Q: What does PBEsol give for rhombohedral sodium niobate (R3c, #161)?
A: The incompressibility is 115 GPa.
When NaNbO3 (Pbcm) is measured, the bulk modulus is 157.5 GPa (298 K).